DFT results

formula & system & functional & remark & H$_{rel}$ (298 K, separated reactants as zero) [kJ/mol] \\
\hline
the reactant complex of the gas-phase oxidative addition RhCl(PF3)2 + N2H4 → Rh(NH2)2Cl(PF3)2 & singlet & r2SCAN-D4//ωB97X-D3(BJ) & not checked against measurements & -158.1 \\
reactant complex of the gas-phase reaction Hf(CH3O)3Cp + Si(O)(OSiH3)2 → Hf(OSi(OCH3)(OSiH3)2)(CH3O)2Cp & singlet; second reactant: a molecular model of a silanone, which is an Si=O; surface modeled: silica & PBE0-D3(BJ)//ωB97X-D3(BJ) & not checked against measurements & -202.4 \\
reactant complex of the gas-phase reaction Zr(N(CH3)2)4 + SiH(NH2)3 → ZrH(N(CH3)2)3 + Si(NH2)3(N(CH3)2) & singlet; second reactant: a molecular model of a hydride on nitride; surface modeled: silicon nitride & ωB97M-V//ωB97X-D3(BJ) & not checked against measurements & -55.2 \\
product complex of the vapor-phase ligand redistribution IrF$_6$ + AlH(CH$_3$)$_2$ → IrHF$_5$ + Al(CH$_3$)$_2$F & quartet state & PBE0-D3(BJ)//ωB97X-D3(BJ) & not checked against measurements; strong spin-orbit coupling is left out & -483.7 \\
reactant complex of the gas-phase reaction Si(CH3)3(N(CH3)2) + Si(OOH)(OSiH3)3 → Si(CH3)3(OOSi(OSiH3)3) + HN(CH3)2 & singlet; second reactant: a molecular model of a hydroperoxide; surface modeled: silica & PW6B95-D3(BJ)//ωB97X-D3(BJ) & not checked against measurements & -51.3 \\
reactant complex of the gas-phase reaction MoO2Br2 + SiH3NHSiH3 → MoO2(N(SiH3)2)Br + HBr & singlet; second reactant: a molecular model of an imide bridge; surface modeled: silicon nitride & r2SCAN-D4//ωB97X-D3(BJ) & not checked against measurements & -29.1 \\
reactant complex of the gas-phase abstraction Ir(MeCp)(cod) + H → Ir(cyclo[CH2CH2CHCHCH2CHCHCH])(MeCp) + H2 & doublet; cod: 1,5-cyclooctadiene & r2SCAN-D4//ωB97X-D3(BJ) & not checked against measurements & -1.2 \\
product complex of the vapor-phase ligand redistribution Al(CH$_3$)$_2$Cl + AlI$_3$ → Al(CH$_3$)ClI + Al(CH$_3$)I$_2$ & singlet spin state & PW6B95-D3(BJ)//ωB97X-D3(BJ) & not checked against measurements & -129.8 \\
reactant complex of the gas-phase reaction HfCp2Cl2 + B(OH)(OSiH3)2 → Hf(OB(OSiH3)2)CpCl2 + CpH & singlet; second reactant: a molecular model of boron's hydroxyl; surface modeled: silica & PBE0-D3(BJ)//ωB97X-D3(BJ) & not checked against measurements & -32.3 \\
product complex of the vapor-phase ligand redistribution MoCl$_4$ + Al(CH$_3$)$_3$ → Mo(CH$_3$)Cl$_3$ + Al(CH$_3$)$_2$Cl & triplet state & PW6B95-D3(BJ)//ωB97X-D3(BJ) & not checked against measurements & -146.2 \\
the product complex of the gas-phase protolysis Cu(Me-amd) + CH3OH → Cu(CH3O) + HMe-amd & singlet; HMe-amd: N,N'-dimethylacetamidine, Me-amd: N,N'-dimethylacetamidinate & PW6B95-D3(BJ)//ωB97X-D3(BJ) & not checked against measurements & -131.7 \\
gas-phase ligand-exchange intermediate (reactants HfF$_4$ + BH$_3$, products HfHF$_3$ + BH$_2$F) & on the singlet surface, new bonds made with the old ones still present & PBE0-D3(BJ)//ωB97X-D3(BJ) & not checked against measurements & -73.4 \\
an intermediate of the gas-phase ligand exchange RhCl(CO)2 + AlH(CH3)2 → RhH(CO)2 + Al(CH3)2Cl & singlet, with both the old and the new bonds & ωB97M-V//ωB97X-D3(BJ) & not checked against measurements & -247.1 \\
product complex of the vapor-phase ligand redistribution Al(C$_2$H$_5$)$_3$ + BH$_3$ → AlH(C$_2$H$_5$)$_2$ + BH$_2$CH$_2$CH$_3$ & singlet spin state & r2SCAN-D4//ωB97X-D3(BJ) & not checked against measurements & -181.3 \\
product complex of the gas-phase silylation Co(acac)2 + SiH4 → Co(SiH3)(acac) + Hacac & quartet; Hacac: acetylacetone (enol), acac: acetylacetonate & ωB97M-V//ωB97X-D3(BJ) & not checked against measurements & 91.9 \\
product complex of the gas-phase ligand exchange Ni(CH2CHCH2)Cp + SiH3N(CH3)2 → Ni(N(CH3)2)Cp + SiH3CH2CHCH2 & singlet spin state & r2SCAN-D4//ωB97X-D3(BJ) & not checked against measurements & 48.8 \\
the reactant complex of the gas-phase protolysis Rh(CH2CHCH2)3 + HCOOH → Rh(CH2CHCH2)2(HCOO) + CH3CHCH2 & singlet & PW6B95-D3(BJ)//ωB97X-D3(BJ) & not checked against measurements & -30.4 \\
the product complex of the gas-phase ligand exchange AlF3 + AlCl3 → AlClF2 + AlCl2F & singlet & ωB97M-V//ωB97X-D3(BJ) & not checked against measurements & -193.5 \\
intermediate of the gas-phase silylation Ir(acac)(cod) + Si2H6 → Ir(SiH3)(cod) + SiH3OC(CH3)(CHC(CH3)(O)) & singlet, whose only reacting bonds are the old Ir-O and the new Ir-Si; acac: acetylacetonate, cod: 1,5-cyclooctadiene & ωB97M-V//ωB97X-D3(BJ) & not checked against measurements & -89.3 \\
initial complex formed between TiCl$_4$ and CH$_3$OH in the gas phase before protolytic cleavage to Ti(CH$_3$O)Cl$_3$ and HCl & singlet spin state & PW6B95-D3(BJ)//ωB97X-D3(BJ) & not checked against measurements & -45.6 \\
reactant complex of the gas-phase protolysis Ir(C2H4)2Cp + HI → Ir(C2H4)2I + CpH & singlet spin state & r2SCAN-D4//ωB97X-D3(BJ) & not checked against measurements & -31.1 \\
intermediate of the gas-phase reaction Al(CH3CH(CH3)O)(CH3)2 + Si(OH)3(Si(OH)3) → Al(Si(OH)3)(CH3)2 + Si(OH)3(OCH(CH3)2) & singlet, whose only reacting bonds are the old Al-O and the new Si-O; second reactant: a molecular model of an oxygen vacancy, which is an Si-Si bond; surface modeled: silica & ωB97M-V//ωB97X-D3(BJ) & not checked against measurements & -87.5 \\
product complex of the vapor-phase ligand redistribution TiCl$_4$ + AlH(CH$_3$)$_2$ → TiHCl$_3$ + Al(CH$_3$)$_2$Cl & singlet spin state & PBE0-D3(BJ)//ωB97X-D3(BJ) & not checked against measurements & -82.7 \\
the reactant complex of the gas-phase ligand exchange Cu(Me-amd) + SiH2Cl2 → CuCl + SiH2ClN(C(CH3)(NCH3))(CH3) & singlet; Me-amd: N,N'-dimethylacetamidinate & ωB97M-V//ωB97X-D3(BJ) & not checked against measurements & -82.2 \\
the reactant complex of the gas-phase ligand exchange PtCl2(CO)2 + Al(CH3)3 → Pt(CH3)Cl(CO)2 + Al(CH3)2Cl & singlet & PBE0-D3(BJ)//ωB97X-D3(BJ) & not checked against measurements & -44.4 \\
product complex of the gas-phase reaction Si(OCH3)3(CH2CH2CH3) + Si(OH)(OSiH3)3 → Si(OCH3)2(CH2CH2CH3)(OSi(OSiH3)3) + CH3OH & singlet; second reactant: a molecular model of a lone silanol; surface modeled: silica & PW6B95-D3(BJ)//ωB97X-D3(BJ) & not checked against measurements & -71.7 \\
the product complex of the gas-phase ligand exchange WO2Cl2 + AlH3 → WH(O)2Cl + AlH2Cl & singlet & ωB97M-V//ωB97X-D3(BJ) & not checked against measurements & -157.7 \\
initial complex formed between WOCl$_4$ and N$_2$H$_4$ in the gas phase before protolytic cleavage to WO(NH$_2$NH)Cl$_3$ and HCl & singlet spin state & r2SCAN-D4//ωB97X-D3(BJ) & not checked against measurements & -97.6 \\
MoF$_6$···(CH$_3$)$_3$CNH$_2$ reactant complex on the gas-phase protonolysis pathway to Mo((CH$_3$)$_3$CNH)F$_5$ + HF & singlet spin state & PW6B95-D3(BJ)//ωB97X-D3(BJ) & not checked against measurements & -67.2 \\
pre-reactive complex for the oxidative addition reaction W(CO)$_5$ + HCl → WHCl(CO)$_5$ in the gas phase & singlet spin state & r2SCAN-D4//ωB97X-D3(BJ) & not checked against measurements & -61.3 \\
post-reaction complex of the abstraction InF$_3$ + H → InF$_2$ + HF in the gas phase & 2S+1 = 2 & r2SCAN-D4//ωB97X-D3(BJ) & not checked against measurements & -199.2 \\
entrance-channel complex for gas-phase MoOF$_4$ + SiH$_3$NHSiH$_3$ → MoO(N(SiH$_3$)$_2$)F$_3$ + HF & singlet; second reactant: a molecular model of an imide bridge; surface modeled: silicon nitride & PBE0-D3(BJ)//ωB97X-D3(BJ) & not checked against measurements & -57.8 \\